Calculated properties

Within HISS, Fe on Hf's site in monoclinic HfO2 (space group P21/c) (net spin 5 μB at charge -1 and 4 μB at charge -2) (remark: the host also self-traps holes; such values missed their lab check) is found to have an emission width at 0 K (hole capture at charge -2) of 0.57 eV. A silver-on-gallium substitution in wurtzite GaN (space group P6_3mc, no. 186) (net magnetization 1 μB (q = -1), 0 μB (q = -2), metastable geometry for q = -1) was studied in DFT-HSE06 (remark: such values missed their lab check), where its emission width at 0 K (electron capture at charge -1) equals 0.40 eV. Within DD-r²SCAN, the zinc interstitial in Si-I (overall spin moment 0 μB when the defect charge is +2, 1 μB when it is +1) (remark: such values missed their lab check) is found to have an emission width at 0 K (electron capture at charge +2) of 0.05 eV and an emission width at 0 K (hole capture at charge +1) of 0.05 eV. Within DD-r²SCAN, the hydrogen–hydrogen complex (H_i–H_i) in 4H-SiC (overall spin moment 1 μB when the defect charge is -1, 0 μB when it is -2) (remark: one charge is never the lowest (negative U); the pair isn't bound at some charges; such values missed their lab check) is found to have an emission width at 0 K (electron capture at charge -1) of 0.57 eV.